Computed values

Crystal & System & Theory & Remark & Height of the Fermi level above the top of the valence band at 10×10¹³ holes per square centimeter [meV] & Height of the Fermi level above the top of the valence band at 3×10¹³ holes per square centimeter [meV] & Height of the Fermi level above the top of the valence band at 1×10¹³ holes per square centimeter [meV] & μ − E$_{CBM}$ at an areal electron density of 1×10¹³ cm⁻² [meV] & μ − E$_{CBM}$ at an areal electron density of 3×10¹³ cm⁻² [meV] \\
\hline
CuInP2S6-type monolayer of CuGaP2S6 in its polar form & the polar form is taken with its dipole pointing up, doped by two symmetric gates, carriers at 300 K, atoms held fixed & r²SCAN+rVV10 & not checked against measurements; rough if the carriers fill a light pocket & -96 & -17 & 19 & 65 & 175 \\
CuInP2S6-type monolayer of CuBiP2Se6 in its polar form & the polar form is taken with its dipole pointing up, doped by two symmetric gates, carriers at 300 K, atoms held fixed & r²SCAN+rVV10 & not checked against measurements; rough if the carriers fill a light pocket & -29 & 20 & 53 & 113 & 230 \\